LAK on r²SCAN geometries predicts that an O atom (neighbours Ga at 1.85 Å (which has 4 O), Ga at 1.85 Å (3 O), Zn at 1.98 Å (5 O); 3.0 Å from the defect) at an O vacancy (charge +1; the missing O was bonded to 1 Ga and 2 Zn; nearest metals Ga at 1.8 Å, Zn at 2.0 Å, Zn at 2.3 Å, Zn at 3.1 Å and Zn at 3.1 Å) in amorphous In-Ga-Zn oxide (In:Ga:Zn = 1:1:4) (remark: not checked against measurements; a learned potential made the glass; this form is never the stable one in HSE06) has a one-third of the trace of the ¹⁷O hyperfine tensor of -48.4 MHz, a principal value of A(¹⁷O) with the smallest magnitude of -39.1 MHz, an intermediate-magnitude ¹⁷O A-tensor principal component of -39.2 MHz and a largest-magnitude principal value of the ¹⁷O hyperfine tensor of -66.7 MHz.
r²SCAN-D4//ωB97X-D3(BJ) predicts that the gas-phase dissociative ionization e⁻ + SnCl2(OH)2 → SnCl(OH)2⁺ + Cl + 2 e⁻ (remark: not checked against measurements) has a thermochemical reaction threshold ΔE(0 K) of 11.95 eV.
DFT-r2SCAN predicts that S solutes at the symmetric Σ11 (113)[1-10] tilt boundary in fcc Ir (Ir-site substitution, solute areal density 2.72 nm⁻²) has a min. S-Ir interatomic distance, d_min of 2.30 Å, a Bader charge of the S solute of -0.23 e and a solute-induced expansion normal to the boundary (relative to the clean boundary) of 0.02 Å.
DFT-r2SCAN predicts that Si occupying a Ni site at the coincidence-site-lattice Σ7 (321)[-111] symmetric tilt boundary in CsCl-type NiAl (A = 0.92 nm² per solute) (remark: not checked against measurements) has a Δ(2γ_int) per solute atom in the Rice-Wang model, solute at its most stable site on either fracture surface (negative = embrittling) of -0.54 eV, a change in ideal work of separation per area, solute in its most stable free-surface site on either side of -0.09 J m⁻² and an E(solute at its most stable site on either fracture surface) − E(solute substituted in bulk NiAl) of -1.87 eV.
ωB97M-V//r²SCAN+rVV10 predicts that the reaction N-H* + Hf(NEtMe)4 → N-Hf(NEtMe)3* + HNEtMe (first ligand exchange) on α-cristobalite SiO2(101) with 4.9 NH2 per nm² (1.63 nm² cell) (remark: not checked against measurements; the surface is metastable, as it has a lower form) has an adsorption energy prior to reaction, negative for binding of -1.02 eV, an overall reaction energy, from separated reactants to separated products of -0.79 eV, a reaction energy from separated reactants to separated products, best site found of -1.00 eV, a reaction energy to the adsorbed product state, referenced to the separated reactants, before desorption of -1.11 eV and an energy of desorption of the gaseous product of 0.32 eV.
r²SCAN + defect scattering theory gives off-center B_Rh in rhodium [Fm-3m] a Δρ_0/c in the dilute limit of 3.55 μΩ cm per at.%.
PBEsol (partly with r²SCAN force constants) + T-matrix and Boltzmann transport gives the Al_Hf defect in monoclinic hafnium oxide [P21/c] (charge state +1, free-carrier scattering neglected, defect concentration 1 × 10²⁰ cm⁻³, T = 300 K, RTA) (remark: the same calculation in r2SCAN missed its lab check on dopants that give free carriers; the defect's scattering is probably a little low; the host's anharmonic force constants fit less well than usual; rough, as a distortion around the defect is nearly unstable) a frequency below which phonons contribute 50% of κ_L of 2.3 THz and a phonon MFP at 50% thermal conductivity accumulation of 21 nm.
DD-PBE0 on HSE06 geometries gives the Zn_Si defect in silicon-I (charge 0, spin 1, about C3v symmetry, nucleus: Si with 4 Si at 2.35 to 2.36 Å, 6.01 Å from the atom with the most spin, mean of 3 alike) (remark: the ground state is unsure; sensitive to the k-mesh) a spin-up minus spin-down electron count in the atom's Voronoi cell of 0.021 electrons.
ωB97M-V//ωB97X-D3(BJ) predicts that gaseous IBr (name: iodine monobromide) has an I(5p) character of the attached electron's orbital at the anion's equilibrium geometry of 62 %, a Br(4p) character of the attached electron's orbital at the anion's equilibrium geometry of 36 % and a r.m.s. radius of the attached electron's orbital in the geometry-optimised anion of 2.2 Å.
DFT-HSE06 gives O at an interstitial site in amorphous In-Ga-Zn oxide (In:Ga:Zn = 2:1:1 at. ratio) (site hosting a peroxo group at defect charge 0, one O bound to two In (2.25, 2.34 Å) and the other to three In (2.23, 2.29, 2.30 Å)) (remark: a learned potential made the glass; not checked against measurements, and a related check on crystals missed; one site in one model) an E(0/2-) - E_VBM of 1.42 eV.
LAK on r²SCAN geometries predicts that an In atom (bonded to 5 O; 3.95 Å from the defect) at an O vacancy (charge +2; the missing O was bonded to 2 In and 1 Zn; nearest metals In at 2.3 Å, In at 2.4 Å, Zn at 2.8 Å, In at 2.8 Å and In at 3.1 Å) in amorphous 2:1:2 indium-gallium-zinc oxide (remark: such values missed their lab check, which had only other elements; a learned potential made the glass) has a ¹¹⁵In quadrupolar coupling constant C_Q of -181 MHz.
HSE06 on r²SCAN geometries gives a Ga atom (bonded to 4 O at 1.82 to 1.88 Å) in amorphous InGaZnO4 generated with a cooling rate of 3 K/ps (undefected host, quenched structure no. 4) (remark: such values missed their lab check; a learned potential made the glass) a C_Q(⁷¹Ga) of -15.6 MHz.
DFT-r2SCAN predicts that the B_P defect in 3C-gallium phosphide has a net atomic charge of B from Bader analysis, defect charge state -1 of -0.71 e and a net atomic charge of B from Bader analysis, defect charge state -2 of -0.73 e.
RPBE predicts that the (112) twin boundary in MnP-type NiSi (remark: not checked against measurements) has a γ_GB of 0.780 J m⁻².
ωB97X-D3(BJ) gives the gas-phase insertion Zn(CH3)2 + SiCl2 → Zn(SiCl2CH3)(CH3) a d(Zn–C) of the broken bond in the product of 3.67 Å, a MBO(Zn···C) for the cleaved bond in the product of 0.00, a length of the newly formed Zn–Si bond in the product of 2.36 Å, a Zn–Si Mayer bond order in the product (new bond) of 0.86, a length of the newly formed Si–C bond in the product of 1.86 Å and a Si–C Mayer bond order in the product (new bond) of 1.15.
r²SCAN-D4//PBE0-D3(BJ) gives the gas-phase reaction WCl5(OH) → WCl5 + OH (remark: not checked against measurements; spin-orbit coupling is treated only roughly) a bond dissociation energy at 298 K (as an enthalpy) of 301.6 kJ/mol.